DFT results

r²SCAN+D4 predicts that C12Cl8N4Se2 (C2/m) has an enthalpy of formation of 0.26 eV atom⁻¹.
r2SCAN meta-GGA predicts that Cu2Ni2Al5Si3 (Fmm2) has an enthalpy of formation of -0.33 eV atom⁻¹.
PET-OMat-S (machine-learned potential) gives Ru2NiAl2 (I4mm) an enthalpy of formation of -0.42 eV atom⁻¹.
r2SCAN meta-GGA predicts that NaPtO6I (P312) has an enthalpy of formation of -0.84 eV atom⁻¹.
PET-MAD-S 1.6 (machine-learned potential) predicts that Ti2NbB4 (Immm) has an enthalpy of formation of -0.95 eV atom⁻¹.
r2SCAN meta-GGA gives TiSn3S4Te4 (C2) an enthalpy of formation of -0.48 eV atom⁻¹.
PET-OMat-S (machine-learned potential) predicts that Ti5NbC2As2 (Amm2) has an enthalpy of formation of -0.89 eV atom⁻¹.
TM predicts that Co3In2 (P-3m1) has an enthalpy of formation of 0.17 eV atom⁻¹.
r2SCAN meta-GGA gives ordered CdS0.4Se0.6 (I4/mmm) an enthalpy of formation of -0.66 eV atom⁻¹.
MACE-MPA-0 (machine-learned potential) gives Pb3TaSn2O9 (P-3m1) an enthalpy of formation of -1.78 eV atom⁻¹.
HSE06 hybrid DFT predicts that Au3AgBi2In2 (Fmmm) (remark: doubtful: it includes the strain energy of another functional's geometry) has an enthalpy of formation of 0.03 eV atom⁻¹.
SOGGA predicts that VMo3S7Se (P3m1) (remark: doubtful: it includes the strain energy of another functional's geometry) has an enthalpy of formation of -0.94 eV atom⁻¹.